DFT results

compound, case, functional, remark, result
perovskite (SrTiO3)_8 containing 1 substitutional Ca at Sr positions, "zero stress, P1, pseudocubic a ≤ b ≤ c", PBEsol, not checked against measurements; the perovskite cell's tilts and polarity may come from its cation order, average bond angle at anions shared by neighboring octahedra 167.9 deg
perovskite CaTiO3 with 2 Ca replaced by Na and 2 Ti by Nb in a supercell of 8 formula units, "one SQS supercell relaxed to zero stress, P1 symmetry, pseudocubic a ≤ b ≤ c", PBEsol, not checked against measurements; the perovskite cell's tilts and polarity may come from its cation order, "average bond angle at anions shared by neighboring octahedra 153.9 deg; maximum absolute deviation of the lattice angles α, β, γ from 90° 1.1 deg"
perovskite CaTiO3 with 1 Ca replaced by La and 1 Ti by Sc in a supercell of 8 formula units, "one SQS supercell relaxed to zero stress, P1 symmetry, pseudocubic a ≤ b ≤ c", PBEsol, not checked against measurements; the perovskite cell's tilts and polarity may come from its cation order, "average bond angle at anions shared by neighboring octahedra 153.3 deg; maximum absolute deviation of the lattice angles α, β, γ from 90° 1.1 deg"
Ruddlesden-Popper phase Ca5Sn4O13, "sp. gr. Cmc21, zero external stress, indexed on the ideal Ruddlesden-Popper cell, b ≥ a", r2SCAN+rVV10, not checked against measurements, "average bond angle at anions shared by neighboring octahedra 146.4 deg; maximum absolute deviation of the lattice angles α, β, γ from 90° 1.8 deg"